| formula | case | functional | remark | Bader charge on the attacked Ca atom [e] | partial charge (Bader) on the leaving O [e] | q<sub>Bader</sub>(N of the molecule) [e] | net Bader charge on the transferring H [e] |
|---|---|---|---|---|---|---|---|
| glassy CaMgSi<sub>2</sub>O<sub>6</sub> | reaction Ca-O + NH3 → Ca-NH2 + H-O of one molecule with one Ca-O bond, at one 2.44 Å bond picked as typical, with the attacked Ca bonded to 5 O, and the leaving O to 1 Si, 1 Mg and 2 Ca at angles of 90°, 95° and 123° to the bond, at the transition state | r2SCAN+rVV10 | a learned potential made the glass; other bonds change too; a higher saddle may lie on the way | 1.64 | -1.52 | -1.40 | 0.58 |